Calculated properties

transition-state theory on r2SCAN+rVV10 gives a lone Zn ad-atom on Rh(100) (remark: this method missed its lab check on barriers; the program warned about an electronic state) a jump rate per path along the easiest diffusion direction at 25 °C of 28 s⁻¹, a jump rate per path along the easiest diffusion direction at 100 °C of 4900 s⁻¹, a jump rate per path along the easiest diffusion direction at 250 °C of 1.8e+06 s⁻¹ and a jump rate per path along the easiest diffusion direction at 400 °C of 4.6e+07 s⁻¹.
RPBE gives diffusion of the interstitial N along the coincidence interface of RuAl(110) with Ti(0001) (10:18 lattice match, 5.3° rotation, strains of -2.2% and -4.2% in Ti) (remark: the same calculation in r2SCAN missed its lab check; an idealized interface; the defect probably lies lower away from the interface) a [001] migration barrier of 0.82 eV, a [1$\bar{1}$0] migration barrier of 0.82 eV, a lowest activation energy for migration along the boundary minus that in the bulk of -0.82 eV and a migration barrier in the easiest direction minus the bulk's, plus the segregation energy of -3.13 eV.
transition-state theory on r2SCAN+rVV10 gives the reaction SiH3* → SiH2* + H* (decomposition of an adsorbed fragment; the group's H moves to a surface Si atom that is bonded to its site) at the two atoms of one dimer (Si-SiH3 and bare Si) on otherwise H-passivated 3C-SiC(001)-2×1 (periodic surface cell, 1.52 nm²) (remark: this method missed its lab check on barriers) a log10[k(1100 °C)/s⁻¹] of 9.2, a log10[k(1350 °C)/s⁻¹] of 9.8 and a log10[k(1600 °C)/s⁻¹] of 10.3.
HSE06-D3(BJ)//r2SCAN+rVV10 predicts that the reaction N-SiH2Cl* + H → N-SiH2* + HCl (ligand's removal by a hydrogen atom; following N-H* + SiH2Cl2 → N-SiH2Cl* + HCl; the grafted Si is bonded to one NH of the surface) on β-Si3N4(0001) with 6.0 NH2 and 6.0 NH per nm² (1.50 nm² cell) (remark: not checked against measurements) has an adsorption energy of the reactant before it reacts (negative values mean binding) of -0.05 eV, an overall reaction energy, from separated reactants to separated products of 0.42 eV, an E$_{rxn}$ with the gaseous product still adsorbed, relative to the separated reactants of 0.28 eV and an energy needed to release the adsorbed product into the gas phase of 0.15 eV.
r²SCAN gives an O atom (bonded to 2 In, 1 Ga and 1 Zn; to 1 In, 1 Ga and 1 Zn without the defect; 3.47 Å from the defect) at interstitial H (charge +1; as a hydroxyl; nearest metals In at 2.5 Å, Zn at 2.5 Å, Zn at 2.8 Å, In at 2.9 Å and In at 3.0 Å) in In-Ga-Zn oxide (amorphous, 3:2:1 metal atomic ratio) (remark: such values missed their lab check; a learned potential made the glass) a ¹⁷O quadrupole coupling constant (C_Q) of 3.10 MHz and a quadrupole asymmetry parameter η of 0.74.
RPBE//rev-vdW-DF2 predicts that the elementary step Si$_2$Cl$_6$* → SiCl$_2$SiCl$_3$* + Cl* on the Cp-precovered (3.4 per nm²) Si-terminated CoSi$_2$(111) surface (cell cross-section 1.49 nm^2) (remark: the surface itself rearranges; the search may have missed a lower arrangement of the layer; the barrier may be too low, as DFT didn't follow the whole path; the reactant is unbound in this method, so this means little) has an energy barrier for the surface reaction from the adsorbed initial state of 1.56 eV.
binary-encounter-Bethe (BEB) theory on Hartree-Fock orbitals with an ωB97M-V threshold gives gaseous Fe(PF3)3 (name: tris(trifluorophosphine)iron) (remark: not checked against measurements) an electron-impact ionisation rate coefficient for Maxwellian electrons at kT = 2 eV of 3.3e-16 m³/s, an electron-impact ionisation rate coefficient for Maxwellian electrons at kT = 3 eV of 2.1e-15 m³/s and an electron-impact ionisation rate coefficient for Maxwellian electrons at kT = 5 eV of 1.3e-14 m³/s.
r2SCAN+rVV10 with HSE06 band edges gives a palladium dopant on an arsenic site in monoclinic arsenic triselenide (Wyckoff position 4e, coordinated by 3 Se at 2.42 Å on average) (remark: such peaks were too low in GaN) a peak emission energy E$_{em}$ for hole capture at charge -1 (if radiative) of 0.68 eV.
LAK ΔSCF on r2SCAN geometries predicts that an O atom (of a hydroxyl; neighbours In at 2.22 Å (which has 6 O), In at 2.25 Å (6 O), In at 2.37 Å (6 O); H at 0.983 Å; 0.98 Å from the defect) at interstitial H (charge +1; as a hydroxyl; nearest metals In at 2.7 Å, In at 2.8 Å, Zn at 2.8 Å, In at 2.9 Å and In at 3.1 Å) in amorphous In-Zn-O with In:Zn = 2:1 (remark: a learned potential made the glass; without the cell's charged background, about 0.2 eV higher per unit of positive charge) has a ΔE$_B$(O 1s) with respect to the pristine-film O average of 1.58 eV.
HSE06 ΔSCF on r2SCAN geometries gives F on O's site next to a vacancy of La in rhombohedral LaAlO3 (space group R-3c) (charge -2, atom: Al with 5 O at 1.86 to 1.91 Å and 1 F at 1.98 Å, 2.0 Å from the defect) (remark: such values missed their lab check, which had only other elements) an Al 2p core-level binding energy shift from the defect-free crystal of 0.15 eV.
LDA on r2SCAN+rVV10 geometries gives a free-standing ZrO$_2$ slab (parent phase: polar orthorhombic Pca21, orientation: (010), cation layers: 6) (polar c axis, 1×2 supercell, clean surfaces) (remark: not checked against measurements; it may have no barrier to the lower form; only metastable) a specific surface energy (mean of both faces) of 1.95 J m-2, an energy with respect to the bulk monoclinic (P21/c) phase of 583.9 meV per cation and a vacuum-level difference ΔE$_{vac}$ between the two sides (absolute value) of 0.65 eV.
r2SCAN on r2SCAN+rVV10 geometries predicts that Cl-doped 2H-WS$_2$ (P63/mmc) with 2.08% of S sites substituted (7.7×10²⁰ cm⁻³) (bulk, supercell with neutral dopants, fixed undoped r2SCAN+rVV10 lattice, Wyckoff site symmetry 3m, spin-orbit coupling omitted) (remark: not checked against measurements; another form is close in energy, and other methods may prefer it) has a host-core-aligned shift of the valence band maximum (VBM) with doping of -0.030 eV, a VBM spectral weight of 99 %, a Cl contribution to the valence band maximum of 0.2 %, a change in CBM energy due to doping, with the host atom cores as reference of -0.082 eV, a fraction of spectral weight preserved at the conduction band edge of 91 % and a Cl-projected weight of the conduction-band edge of 1.8 %.
RPBE//r2SCAN+rVV10 gives the etch step (*Ge)2(*SiCl)GeCl → the surface without it + GeCl2(g) (GeCl2 leaving, with its neighbour's Cl; once the site has reacted with 1 Cl2) on bare Si0.5Ge0.5(100), with buckled dimers (p(2×2)) (1.22 nm² cell) (remark: r2SCAN+rVV10 missed its lab check on desorption; for the first to leave a perfect terrace; one random arrangement of the alloy) a rxn energy (to sep. products) of 3.28 eV.
harmonic transition-state theory on optB88-vdW//rev-vdW-DF2 gives the reaction SiH4* + Cl* → SiH3* + HCl* on Ru(0001) precovered with 5.9 Cl per nm² (1.02 nm² cell) (remark: the same calculation in rev-vdW-DF2 missed its lab check on clean surfaces' barriers; may be too fast, as any rise to the separated fragments isn't counted) a log₁₀(k_−1/s⁻¹), reverse step, per site with θ = 1 for each reacting adsorbate, T = 300 °C of 3.9.
ωB97X-D3(BJ) predicts that the gas-phase silylation Hf(N(CH3)2)3Cp + Si2H6 → Hf(N(CH3)2)2(SiH3)Cp + SiH3N(CH3)2 has a length of the first reactant's hafnium–nitrogen bond undergoing reaction of 2.05 Å, a MBO(Hf–N) for the reacting bond in the first reactant of 1.04, a Hirshfeld charge of Hf in the first reactant of 0.63 e, a reactive silicon–silicon bond length in the second reactant of 2.33 Å, a Mayer bond index of the reacting Si–Si bond of the second reactant of 0.95 and a Hirshfeld charge of the reacting Si atom in the second reactant of 0.2 e.
HISS gives a complex of added chlorine and a trivalent silicon center (back-bonded to three C) near the interface in structural model 2 of SiO$_2$-covered polar-face 4H-SiC (4H-SiC(0001) Si-face/SiO$_2$, interface no. 1, 0.8 Å on the semiconductor side) (remark: one site in one model; the site was built around H, so may be tight; a lower structure may be missing; not checked against measurements) an energy released on binding a free Cl atom, with the defect in charge state 0 both before and after of 2.68 eV, a chlorine binding energy referenced to the isolated atom (ε$_F$ = E$_{VBM}$ of 4H-SiC, positive if favorable) of 0.61 eV, a chlorine binding energy referenced to the isolated atom (Fermi energy at the center of the 4H-SiC bandgap, positive if favorable) of 2.45 eV and a binding energy relative to an isolated Cl atom with the Fermi level at the conduction band minimum of 4H-SiC (positive = bound) of 2.44 eV.
r²SCAN predicts that 2D NbOClBr of NbOI$_2$ type with alternating Cl–Br bridge order and metal pairing across Cl (with no polar displacement, on the polar form's lattice) (remark: not checked against measurements) has a total energy minus that of the polar form of 51.46 meV per 8-atom cell.
LAK on r2SCAN geometries gives an O atom (bonded to 3 Ga and 1 Zn; 3.49 Å from the defect) at an O vacancy holding one H (charge +1; as H on metal; the missing O was bonded to 1 Ga and 3 Zn; nearest metals Zn at 1.9 Å, Zn at 1.9 Å, Ga at 2.0 Å, Zn at 2.4 Å and Zn at 3.7 Å) in amorphous Ga-Zn-O with Ga:Zn = 1:1 (remark: such values missed their lab check; a learned potential made the glass; the sign means little, as η is near 1) a ¹⁷O quadrupole coupling constant (C_Q) of -2.55 MHz.
ωB97M-V//ωB97X-D3(BJ) gives the gas-phase oxygen transfer Ir(C2H4)(acac) + N2O → IrO(C2H4)(acac) + N2 (acac: acetylacetonate) (remark: spin-contaminated) an Eckart-barrier tunneling enhancement factor at the highest saddle point of the singlet route at 100 °C of 1, an Eckart-barrier tunneling enhancement factor at the highest saddle point of the singlet route at 200 °C of 1, an Eckart-barrier tunneling enhancement factor at the highest saddle point of the singlet route at 300 °C of 1 and an Eckart-barrier tunneling enhancement factor at the highest saddle point of the singlet route at 400 °C of 1.
LC-ωPBE-D3(BJ)/SMD//B3LYP-D4 gives the aqueous cleavage of the Ge-Si bond of GeH(OH)2-SiH3 (a cluster model of SiGe) by acid hydrolysis with H3O⁺ (3 further explicit waters, etchant at 1 mol/L, dissociative path) (remark: this method missed its lab check; no saddle was found, so a constrained structure stands in for it; probably too high, as the hydronium must stay beside the bond) a free energy of the second transition state (formation of the Ge–O bond) relative to the isolated reactants at 25 °C of 154.4 kJ mol⁻¹.
ωB97M-V/SMD//B3LYP-D4 predicts that the third transition state in the aqueous cleavage of the Si-O bond of Si(OSi(OH)3)2(OH)-OSi(OH)3 (a cluster model of SiO2) by water (helped by H3PO4) (3 further explicit waters, etchant at 1 mol/L, associative path; at this point: Si-O breaks) has a Wiberg bond order between the central Si and the leaving O of 0.21, a net atomic charge of the silicon centre from intrinsic atomic orbitals of 1.93 e and a leaving O atom charge (IAO) of -0.88 e.
HSE predicts that a boron dopant on an oxygen site in wurtzite zinc oxide (chemical potentials referenced to the elemental phases) (remark: not checked against measurements) has a formation energy ΔE$_f$ with the Fermi level at the center of the bandgap of 2.44 eV, a stable charge state q at midgap E$_F$ of 3 e and a formation energy (charge +3, Fermi level at VBM) of -1.38 eV.
r2SCAN+rVV10 gives the reaction SnH3* + H* → SnH2* + H2(g) (elimination from an adsorbed fragment; the group's H leaves with the other site's H) at neighbouring atoms of two dimers in one row (Ge-SnH3 and Ge-H) on otherwise hydrogen-covered germanium (001)-(2×1) surface (periodic surface cell, 2.56 nm²) a d(H–H) at the TS (bond formed) of 0.77 Å, a d(Sn–H) at the TS (bond cleaved) of 2.65 Å, a d(Ge–H) at the TS (bond cleaved) of 2.48 Å and a lower bound on the imaginary frequency of the transition state of 190 cm^-1.
r2SCAN+rVV10 gives restructured C54 TiSi$_2$(001) with 11.5 O nm⁻² adsorbed on the initially bare surface (1.57 nm^2 surface supercell) (remark: a rebuilt layer, which a real surface needn't reach; r2SCAN+rVV10's magnetism here may be an artefact) a pre-modification mean Bader charge of surface Si that becomes bonded to 1 added O of -0.56 e, a post-modification mean Bader charge of surface Si bound to 1 added O of 0.41 e, a mean length of the intact back bonds to Si, Ti before the modification (surface Si bonded to 1 O of the added atoms) of 2.585 Å and a mean length of the intact back bonds to Si, Ti after the modification (surface Si bonded to 1 O of the added atoms) of 2.682 Å.
DD-r2SCAN predicts that interstitial O next to interstitial O in InGaZnO4 (space group P2/m) (with its cations ordered, net spin 0 μB at charge +2 and 1 μB at charge +1, in a metastable form at charge +2) (remark: a lower electronic state was found; one charge is never the lowest (negative U); the pair isn't bound at some charges; one vibration describes it poorly; such barriers missed their lab check, and real ones can be far lower) has a classical barrier to hole trapping by the defect in charge state +1, from configuration-coordinate curves of 0.40 eV.
r²SCAN predicts that a freestanding 1.94-nm-thick (10$\bar{1}$0)-oriented thin film of Al-Ir compound Al$_3$Ir (space group P6$_3$/mmc) (16 atomic planes, both outermost planes Al, [0001] transport at 300 K) (remark: not checked against measurements; partly reconstructed from the ideal cut) has a G$_{ball}$/W (ΔE$_F$ = -0.2 eV) of 5.53 G₀/nm, a G$_{ball}$/W (ΔE$_F$ = -0.1 eV) of 5.11 G₀/nm, a G$_{ball}$/W (ΔE$_F$ = +0.1 eV) of 4.28 G₀/nm and a G$_{ball}$/W (ΔE$_F$ = +0.2 eV) of 4.13 G₀/nm.
LDA on r2SCAN+rVV10 geometries predicts that a shorted capacitor of polar (Pca21) HfO2 (001) between Mo(110) electrodes (8 cation planes thick, bcc Mo strained to fit the film, abrupt single-domain model, polarization counted from cubic fluorite, with 1/2 N added for each outermost cation at its top interface, polarized toward the top interface) (remark: the same calculation in HSE06 missed its lab check) has an n-type SBH (polarization away from the interface) of 1.53 eV, a φ$_{Bn}$ at the interface where P points from the film into the electrode of 1.51 eV, a depth of the valence-band maximum below the electrode Fermi level (P away from the interface) of 2.76 eV and a Φ$_p$ (P pointing toward the interface) of 2.78 eV.
HSE predicts that an O vacancy with added H and F near the interface of amorphous SiO$_2$ on amorphous InGaZnO$_4$ (1.6 Å into the a-SiO$_2$ from interface 1) (remark: one site in one model; includes a wider rearrangement of the stack; not checked against measurements) has a reaction energy for passivation with H$_2$ and F$_2$ molecules as sources and sinks of atoms (negative if exothermic), E$_F$ at mid-gap of amorphous InGaZnO$_4$ of -5.44 eV and a passivation reaction energy (negative if exothermic) from HF, Fermi level at mid-gap of amorphous InGaZnO$_4$ of -2.54 eV.
LC-ωPBE-D3(BJ)/SMD//B3LYP-D4 predicts that the aqueous cleavage of the Si-N bond of Si(NHSiH3)2(OH)-NHSiH3 (a cluster model of silicon nitride) by H3PO4 (3 further explicit waters, etchant at 1 mol/L, associative path) (remark: this method missed its lab check) has a G$_{rel}$ of the 1st intermediate (adduct, T = 25 °C, referenced to separated reactants) of 5.0 kJ mol⁻¹, a ΔG of the second intermediate vs. separated reactants (adduct, 25 °C) of 0.3 kJ mol⁻¹ and a ΔG of TS2 vs. separated reactants (Si–N cleavage, 25 °C) of 10.0 kJ mol⁻¹.
ωB97X-D3(BJ) gives the ligand-exchange pathway from WH$_3$(O)Cl + AlH$_3$ to WH$_4$(O) + AlH$_2$Cl in the gas phase a length of the first reactant's tungsten–chlorine bond undergoing reaction of 2.27 Å, a MBO(W–Cl) for the reacting bond in the first reactant of 1.09, a Hirshfeld charge of W in the first reactant of 0.56 e, a d(Al–H) of the reacting bond in the second reactant of 1.59 Å, an Al-H Mayer BO (reacting bond, reactant 2) of 0.95 and a Hirshfeld atomic charge q(Al) in the second reactant of 0.49 e.
rev-vdW-DF2//r2SCAN+rVV10 gives the reaction O-H* + O-Sn(NMe2)3* → (O)2Sn(NMe2)2* + HNMe2 (later ligand exchange; following O-H* + Sn(NMe2)4 → O-Sn(NMe2)3* + HNMe2; the grafted Sn is bonded to one O of the surface) on Si(100)-2×1 saturated with coadsorbed OH and H (one pair per dimer, all OH on one side of the row) (slab area 1.18 nm² per cell) (remark: not checked against measurements; may be largely strain) an E(separated products) − E(initial state) of 0.36 eV, a reaction energy to the adsorbed products, before desorption of -0.18 eV and an energy change on desorption of the product molecule (adsorbed → gas) of 0.54 eV.
LAK on r2SCAN geometries gives an O atom (bonded to 1 Ga and 2 Zn; 3.16 Å from the defect) at an O vacancy (charge 0; the missing O was bonded to 1 Ga and 2 Zn; nearest metals Ga at 1.5 Å, Zn at 1.5 Å, Zn at 1.9 Å, Ga at 3.0 Å and Zn at 3.3 Å) in amorphous Ga-Zn oxide (Ga:Zn = 1:2) (remark: such values missed their lab check; a learned potential made the glass; the sign means little, as η is near 1) a ¹⁷O quadrupole coupling constant (C_Q) of 2.92 MHz.